| compound | symmetry | method | mean atomic volume [A^3/atom] |
|---|---|---|---|
| lanthanum copper ruthenium germanide LaCuRuGe2 | F222 | BEEF-vdW | 19.0 |